Within PBEsol+U, Cu4In4TeSe3S4 (P1) (remark: doubtful: it includes the strain energy of another functional's geometry) is found to have a mixing energy relative to CuInSeS and CuInTeS in the P1 structure of 8.774 meV per atom.

Cu2In2TeSeS2 (P1) was studied in LDA (remark: doubtful: it includes the strain energy of another functional's geometry), where its mixing energy relative to CuInSeS and CuInTeS in the P1 structure equals 5.298 meV per atom.

Cu4In4Te3SeS4 (P1) was studied in B3LYP+SOC (remark: doubtful: the k-mesh, or the interpolation on it, may be too coarse), where its mixing energy relative to CuInSeS and CuInTeS in the P1 structure equals 5.890 meV per atom.